{"formula": "RuTiGe2O8", "sg": "Imm2", "xc": "r²SCAN", "remark": "doubtful: it includes the strain energy of another functional's geometry", "energy of mixing from TiRu3O8 and TiGe3O8 in the Immm structure [meV/atom]": -4.185}
{"formula": "Ru2TiGeO8", "sg": "Immm", "xc": "GGA-PBEsol", "remark": "doubtful", "energy of mixing from TiRu3O8 and TiGe3O8 in the Immm structure [meV/atom]": 65.56}